{"formula": "C4N4S3", "sg": "P21/m", "case": "(12-1) surface", "xc": "r2SCAN+rVV10", "E_surf [J/m^2]": 0.17}
{"formula": "BaAl2GeS6", "sg": "P1, no. 1", "case": "(01-2) surface plane", "xc": "r2SCAN", "E_surf [J/m^2]": 0.61}
{"formula": "Fe5Ir3", "sg": "Cmmm, no. 65", "case": "(001) surface plane", "xc": "r2SCAN", "E_surf [J/m^2]": 2.46}
{"formula": "Mg2CdTe3", "sg": "Cc, no. 9", "case": "(101) surface plane", "xc": "r2SCAN+rVV10", "E_surf [J/m^2]": 0.44}
{"formula": "Fe3Al2Si4", "sg": "Cmcm, no. 63", "case": "(113) surface plane, nonmagnetic calculation", "xc": "r2SCAN", "E_surf [J/m^2]": 1.92}
{"formula": "Ti2Ta3W", "sg": "P-1, no. 2", "case": "(010) surface plane", "xc": "r2SCAN", "E_surf [J/m^2]": 2.49}
{"formula": "HfMnFe4", "sg": "F-43m, no. 216", "case": "(111) surface plane", "xc": "r2SCAN", "E_surf [J/m^2]": 2.28}
{"formula": "BiAl(BO3)2", "sg": "C2, no. 5", "case": "(10-1) surface plane", "xc": "r2SCAN", "E_surf [J/m^2]": 0.89}
{"formula": "VPt4", "sg": "I4/m, no. 87", "case": "(110) surface plane", "xc": "r2SCAN", "E_surf [J/m^2]": 2.17}
{"formula": "Zr3Co", "sg": "Cmcm, no. 63", "case": "(001) surface plane", "xc": "r2SCAN", "E_surf [J/m^2]": 1.83}
{"formula": "Th3GeSi", "sg": "Cmmm, no. 65", "case": "(311) surface plane", "xc": "r2SCAN", "E_surf [J/m^2]": 1.34}
{"formula": "C54 TiSi2", "sg": "Fddd", "case": "(101) surface", "xc": "r2SCAN", "E_surf [J/m^2]": 2.01}
{"formula": "MgAu7Al2", "sg": "I4/mmm", "case": "(116) surface", "xc": "r2SCAN", "E_surf [J/m^2]": 0.92}
{"formula": "Fe5Al8", "sg": "I-43m", "case": "(100) surface", "xc": "r2SCAN", "E_surf [J/m^2]": 1.64}
{"formula": "Ba2Ru2O7", "sg": "Ima2, no. 46", "case": "(100) surface plane", "xc": "r2SCAN", "E_surf [J/m^2]": 0.80}
{"formula": "K3SiTe3", "sg": "C2/m, no. 12", "case": "(010) surface plane", "xc": "r2SCAN", "remark": "may be polar", "E_surf [J/m^2]": 0.41}